Calculated properties

Formula & Case & Method & Remark & Mixing enthalpy ΔH_mix with respect to Sn2Ge6S3Se5 and Pb2Ge6S3Se5 in the same 2D structure [meV/atom] \\
\hline
SnPbGe6S3Se5 & atomically thin sheet & GGA-PBEsol & doubtful: it includes the strain energy of another functional's geometry & -0.283 \\